Calculated properties

When a C atom (bonded to H and 2 C, and to Ru of the surface; one of 2 alike) of intact adsorbed Pt(MeCp)Me3 on O(2×2)/Ru(0001) surface with hcp-site O at 1/4 ML coverage (adsorbed at an areal density of 0.99/nm²) is calculated with RPBE ΔSCF on r²SCAN+rVV10 geometries (remark: not checked against measurements; partly dissociated, with a bond stretched by over 18%), the core-level C 1s binding-energy shift (relative to C bonded to H, 2 C and Pt in gaseous Pt(MeCp)Me3, a mean over 2 such atoms, after adding the adsorbate-free surface's work function) is -1.59 eV.
We ran HSE06 ΔSCF on r²SCAN+rVV10 geometries on a C atom (in C9H17N2O3Ti; bonded to H and 2 C; C-C 1.34 to 1.49 Å) of the adsorbed product of the step O-Ti(C5H5)(NMe2)2* + O3 → O-Ti(NMe2)2(C5H5O3)* (earlier: TiCp(NMe2)3 binds at O-H and loses NMe2 as HNMe2) on α-cristobalite SiO2(101) with 4.9 single silanols per nm² (coverage 0.61 per nm²) (remark: not checked against measurements; the product may have lower forms) and found that its core-level C 1s binding-energy shift (relative to C bonded to H, 2 C and Ti in gaseous TiCp(NMe2)3) is -0.09 eV.
We ran r²SCAN ΔSCF on r²SCAN+rVV10 geometries on a C atom (bonded to 3 H and Si; one of 3 alike) of intact adsorbed SiMe3Cl on bare Cu2O(111) (coverage 0.81 per nm²) (remark: not checked against measurements; another termination may be more stable; the surface is metastable, as it has a lower form; includes a rearrangement of the slab; at best metastable, as a reacted form is lower) and found that its C 1s XPS chemical shift vs. C bonded to 3 H and one Si in gas-phase TMCS is -0.36 eV, its ground-state (initial-state) contribution to the C 1s binding-energy shift relative to C bonded to 3 H and Si in gaseous SiMe3Cl is 1.12 eV and its ΔBE_FS(C 1s) vs. C bonded to 3 H and Si in gas-phase (CH3)3SiCl is -1.48 eV.
We ran PBEsol ΔSCF on r²SCAN+rVV10 geometries on a C atom (in C6H18N3Ti; bonded to 3 H and N; C-N 1.48 Å) of the adsorbed product of the step Ti(NMe2)4 → Ti(NMe2)3* + NMe2* on bare Si(100) p(2×2) surface with tilted dimers (adsorbed at an areal density of 0.85/nm²) (remark: not checked against measurements; the product may have lower forms) and found that its C 1s core-level shift vs. C bonded to 3 H and N in gas-phase Ti(NMe2)4, averaged over 8 such atoms is 0.29 eV.
We ran PBEsol ΔSCF on r²SCAN+rVV10 geometries on a C atom (in CF; bonded to F, and to O and Zr of the surface) of reacted CF2 (split into CF (on O and Zr) and F (on Zr)) on bare monoclinic ZrO2(-111) (coverage 0.75 per nm²) (remark: not checked against measurements; other products may be lower; less sure, as electrons probably drifted into a level that the hole pulls down) and found that its C 1s binding energy shift relative to C bonded to 2 F in gas-phase CF2 is -4.81 eV.
We ran HSE06 ΔSCF on r²SCAN+rVV10 geometries on a C atom (bonded to 2 H, O and C) of intact adsorbed EtOH on bare TiO2 anatase (101) surface (adsorbed at an areal density of 0.86/nm²) (remark: not checked against measurements) and found that its core-level C 1s binding-energy shift relative to C bonded to 2 H, O and C in gaseous EtOH is -0.12 eV.
When a C atom (in C11H10Co2O5; bonded to O and Co; one of 5 alike) of the adsorbed product of the step CCTBA → CO* + C11H10Co2O5* (CCTBA dissociates at its Co-C bond) on bare α-Al2O3(0001) (coverage 0.73 per nm²) is calculated with HSE06 ΔSCF on r²SCAN+rVV10 geometries (remark: not checked against measurements; the product may have lower forms; less sure, as electrons probably drifted into a level that the hole pulls down), the core-level C 1s binding-energy shift (relative to C bonded to O and Co in gaseous CCTBA, a mean over 6 such atoms) is -1.09 eV.
When a C atom (in C12H15HfO; bonded to H, 2 C and Hf; one of 8 alike) of the adsorbed product of the step O-Hf(MeCp)2(OMe)* + H2O → O-Hf(MeCp)2(OH)* + MeOH (earlier: Hf(MeCp)2Me(OMe) binds at O-H and loses Me as CH4) on hydroxylated m-HfO2(-111) with terminal and bridging OH coverages of 2.3 and 2.3 nm⁻² (adsorbed at an areal density of 0.76/nm²) is calculated with HSE06 ΔSCF on r²SCAN+rVV10 geometries (remark: not checked against measurements; the product may have lower forms), the core-level C 1s binding-energy shift (relative to C bonded to H, 2 C and Hf in gaseous Hf(MeCp)2Me(OMe), a mean over 4 such atoms) is -0.02 eV.
We ran r²SCAN ΔSCF on r²SCAN+rVV10 geometries on a C atom (bonded to 3 H and Al) of intact adsorbed AlMe2Cl on bare Co(0001) (coverage 1.19 per nm²) (remark: not checked against measurements; partly dissociated, with a bond stretched by over 18%; at best metastable, as a reacted form is lower; the hole is probably overscreened in this small cell) and found that its C 1s CLS (reference: C bonded to 3 H and Al in AlMe2Cl gas, WF of the adsorbate-free surface added) is -1.36 eV and its final-state (screening) part of the C 1s shift (relative to C bonded to 3 H and Al in gaseous AlMe2Cl, after adding the adsorbate-free surface's work function) is -1.91 eV.
When a C atom (bonded to 1 H at 1.09 Å and 3 Si at 1.86 to 1.87 Å; bonded to the added H; 0.7 Å into the 4H-SiC from the interface) at a Si vacancy with added 2 H (charge 0; 2.1 Å into the 4H-SiC from the interface) in a stack of SiO2/4H-SiC(11-20) stack is calculated with PBEsol ΔSCF on HSE06 geometries (remark: atoms' shifts narrowly missed their lab check; one small model of the interface), the C 1s CLS vs. the mean BE inside defect-free 4H-SiC is 0.05 eV, the ΔE_init(C 1s) relative to the mean binding energy inside defect-free 4H-SiC is -0.36 eV and the total minus initial-state C 1s core-level shift, both referenced to the mean line inside defect-free 4H-SiC is 0.41 eV.
When a C atom (bonded to O and Co, and to Ir of the surface; one of 2 alike) of intact adsorbed dicobalt hexacarbonyl tert-butylacetylene on Ir(111), with a quarter layer of O in fcc hollows (2×2) (coverage 0.98 per nm²) is calculated with RPBE ΔSCF on r²SCAN+rVV10 geometries (remark: not checked against measurements; at best metastable, as a reacted form is lower), the core-level C 1s binding-energy shift (relative to C bonded to O and Co in gaseous CCTBA, a mean over 6 such atoms, after adding the adsorbate-free surface's work function) is -1.81 eV.
When a C atom (in C4H14HfN3; bonded to 3 H and N; one of 4 alike) of the adsorbed product of the step N-Hf(NMe2)3* + NH3 → N-Hf(NH2)(NMe2)2* + HNMe2 (earlier: Hf(NMe2)4 binds at N-H and loses NMe2 as HNMe2) on (0001) surface of β-Si3N4 with NH2 and NH coverages of 6.0 and 6.0 nm⁻² (adsorbed at an areal density of 0.67/nm²) is calculated with r²SCAN ΔSCF on r²SCAN+rVV10 geometries (remark: not checked against measurements; the product may have lower forms), the carbon 1s core-electron binding-energy shift relative to C bonded to 3 H and N in gaseous Hf(NMe2)4, averaged over 8 such atoms is -1.72 eV, the initial-state effect on the C 1s CLBE shift, referenced to C bonded to 3 H and N in Hf(NMe2)4 vapor, mean over 8 such atoms is -0.96 eV and the final-state (screening) contribution to the C 1s core-level shift relative to C bonded to 3 H and N in gaseous Hf(NMe2)4, a mean over 8 such atoms is -0.76 eV.
We ran PBEsol ΔSCF on r²SCAN+rVV10 geometries on a C atom (bonded to H, 2 C and Pt) of intact adsorbed Pt(MeCp)Me3 on amorphous InGaZnO4 with 6.9 OH per nm² (coverage 0.86 per nm²) (remark: not checked against measurements; one small patch, and a learned potential made the glass; the surface is metastable, as it has a lower form; partly dissociated, with a bond stretched by over 18%; a bond of the surface opens) and found that its core-level C 1s binding-energy shift (relative to C bonded to H, 2 C and Pt in gaseous Pt(MeCp)Me3, 1.42, 1.43 and 2.33 Å from its heavy neighbours) is -1.42 eV.
We ran r²SCAN ΔSCF on r²SCAN+rVV10 geometries on a C atom (bonded to H and 2 O) of intact adsorbed HCOOH on OH-covered β-Ga2O3(010) (terminal hydroxyl density 5.8 nm⁻², bridging hydroxyl density 5.8 nm⁻²) (adsorbed at an areal density of 0.73/nm²) (remark: not checked against measurements; partly dissociated, with a bond stretched by over 18%; at best metastable, as a reacted form is lower; less sure, as electrons probably drifted into a level that the hole pulls down) and found that its ΔBE(C 1s) vs. C bonded to H and 2 O in HCOOH(g) is -1.40 eV and its final-state relaxation contribution to the C 1s core-level binding-energy shift vs. gaseous HCOOH (C bonded to H and 2 O) is -1.99 eV.
When a C atom (bonded to H and 2 C, and to Ga of the surface) of intact adsorbed Pt(MeCp)Me3 on bare (10-10) face of GaN (adsorbed at an areal density of 1.01/nm²) is calculated with r²SCAN ΔSCF on r²SCAN+rVV10 geometries (remark: not checked against measurements; partly dissociated, with a bond stretched by over 18%; at best metastable, as a reacted form is lower), the core-level C 1s binding-energy shift (relative to C bonded to H, 2 C and Pt in gaseous Pt(MeCp)Me3, 1.41, 1.43 and 2.33 Å from its heavy neighbours) is -1.24 eV, the initial-state part of the C 1s shift (relative to C bonded to H, 2 C and Pt in gaseous Pt(MeCp)Me3, 1.41, 1.43 and 2.33 Å from its heavy neighbours) is -0.04 eV and the final-state (screening) part of the C 1s shift (relative to C bonded to H, 2 C and Pt in gaseous Pt(MeCp)Me3, 1.41, 1.43 and 2.33 Å from its heavy neighbours) is -1.20 eV.
When a C atom (bonded to 3 H and C; one of 6 alike) of intact adsorbed SiH2(NHtBu)2 on distorted cubic TaN(100) without adsorbates (adsorbed at an areal density of 0.65/nm²) is calculated with PBEsol ΔSCF on r²SCAN+rVV10 geometries (remark: not checked against measurements; the thin slab distorts; the surface is metastable, as it has a lower form; the slab is probably too thin, so it may be 0.4 eV off; the hole is probably overscreened in this small cell), the core-level C 1s binding-energy shift (relative to C bonded to 3 H and C in gaseous SiH2(NHtBu)2, after adding the adsorbate-free surface's work function) is -0.60 eV.